1. bixbyite In2O3 in Ia-3, Br on O's site, in its lowest form at each charge: r2SCAN (remark: not checked against measurements) relaxation volume (charge +1, Fermi level at the valence band top) 16.5 Å³, relaxation volume (charge +1, Fermi level at the conduction band bottom) 21.9 Å³, slope of the formation energy with tensile biaxial strain in the (001) plane (charge +1, Fermi level at the valence band top, minimum over orientations) -205 meV/%, slope of the formation energy with tensile biaxial strain in the (001) plane (charge +1, Fermi level at the valence band top, maximum over orientations) -129 meV/%, slope of the formation energy with tensile strain under uniaxial stress along [110] (charge +1, Fermi level at the valence band top, minimum over orientations) -132 meV/%, slope of the formation energy with tensile strain under uniaxial stress along [110] (charge +1, Fermi level at the valence band top, maximum over orientations) 3 meV/%
2. α-quartz silicon dioxide, H interstitial defect next to substitutional C on the O site (Hᵢ–C_O), in its lowest form at each charge: r2SCAN (remark: not checked against measurements) relaxation volume (charge +1, Fermi level at the valence band top) 4.0 Å³, relaxation volume (charge +1, Fermi level at the conduction band bottom) 18.9 Å³, slope of the formation energy with tensile biaxial strain in the (001) plane (charge +1, Fermi level at the valence band top) -13 meV/%, slope of the formation energy with tensile strain under uniaxial stress along [100] (charge +1, Fermi level at the valence band top, minimum over orientations) -27 meV/%, slope of the formation energy with tensile strain under uniaxial stress along [100] (charge +1, Fermi level at the valence band top, maximum over orientations) 13 meV/%
3. wurtzite gallium(III) nitride, substitutional Ag on the Ga site (AgGa), in its lowest form at each charge: DD-r²SCAN (remark: not checked against measurements) relaxation volume (charge 0) 7.4 Å³, slope of the formation energy with tensile biaxial strain in the (001) plane (charge 0) -161 meV/%, slope of the formation energy with tensile strain under uniaxial stress along [100] (charge 0, minimum over orientations) -68 meV/%, slope of the formation energy with tensile strain under uniaxial stress along [100] (charge 0, maximum over orientations) -26 meV/%
4. rhombohedral LaAlO3 in R-3c, Si on Al's site, in its lowest form at each charge: HSE06 (remark: rough, as the host's stress is far from linear; not checked against measurements) relaxation volume (charge +1, Fermi level at the valence band top) -4.5 Å³, relaxation volume (charge +1, Fermi level at the conduction band bottom) -5.9 Å³, slope of the formation energy with tensile biaxial strain in the (001) plane (charge +1, Fermi level at the valence band top) 93 meV/%, slope of the formation energy with tensile strain under uniaxial stress along [100] (charge +1, Fermi level at the valence band top) 21 meV/%
5. monoclinic HfO2 in P21/c, Hg on Hf's site, in its lowest form at each charge: HSE06 (remark: not checked against measurements) relaxation volume (charge -1, Fermi level at the valence band top) 8.3 Å³, relaxation volume (charge -1, Fermi level at the conduction band bottom) 8.2 Å³
6. C16 copper dialuminide, substitutional S on the Cu site (SCu): PBEsol (remark: not checked against measurements) relaxation volume 7.4 Å³, slope of the formation energy with tensile biaxial strain in the (001) plane 5 meV/%, slope of the formation energy with tensile strain under uniaxial stress along [100] (minimum over orientations) -3 meV/%, slope of the formation energy with tensile strain under uniaxial stress along [100] (maximum over orientations) 6 meV/%
7. indium gallium zinc oxide in P2/m, substitutional Mn on the Ga site (MnGa), with its cations ordered, in its lowest form at each charge: DD-r²SCAN (remark: not checked against measurements) relaxation volume (charge -1, Fermi level at the valence band top) 5.2 Å³, relaxation volume (charge -1, Fermi level at the conduction band bottom) 1.5 Å³
8. C54-titanium disilicide, substitutional Mg on the Ti site (MgTi): r2SCAN (remark: not checked against measurements) relaxation volume 5.6 Å³, slope of the formation energy with tensile biaxial strain in the (001) plane -50 meV/%, slope of the formation energy with tensile strain under uniaxial stress along [100] -4 meV/%
9. zircon-type ZrSiO₄, Cu interstitial defect (Cuᵢ), in the lowest form on its migration path: HSE06 (remark: not checked against measurements) relaxation volume (charge +1, Fermi level at the valence band top) 7.8 Å³, relaxation volume (charge +1, Fermi level at the conduction band bottom) 12.2 Å³
10. sinoite (disilicon dinitride oxide), substitutional Sb on the Si site (SbSi), in its lowest form at each charge: r2SCAN (remark: not checked against measurements) relaxation volume (charge 0) 11.4 Å³
11. elemental silicon-I, N interstitial defect next to substitutional C (Nᵢ–C_Si), in its lowest form at each charge: DD-r²SCAN relaxation volume (charge +1, Fermi level at the valence band top) -18.2 Å³, relaxation volume (charge +1, Fermi level at the conduction band bottom) -20.9 Å³, slope of the formation energy with tensile biaxial strain in the (001) plane (charge +1, Fermi level at the valence band top, minimum over orientations) 48 meV/%, slope of the formation energy with tensile biaxial strain in the (001) plane (charge +1, Fermi level at the valence band top, maximum over orientations) 330 meV/%, slope of the formation energy with tensile strain under uniaxial stress along [110] (charge +1, Fermi level at the valence band top, minimum over orientations) 10 meV/%, slope of the formation energy with tensile strain under uniaxial stress along [110] (charge +1, Fermi level at the valence band top, maximum over orientations) 223 meV/%
12. alpha-aluminium oxide in R-3c, substitutional Sb on the Al site (SbAl), in its lowest form at each charge: r2SCAN (remark: not checked against measurements) relaxation volume (charge 0) 14.5 Å³, slope of the formation energy with tensile biaxial strain in the (001) plane (charge 0) -487 meV/%, slope of the formation energy with tensile strain under uniaxial stress along [100] (charge 0) -172 meV/%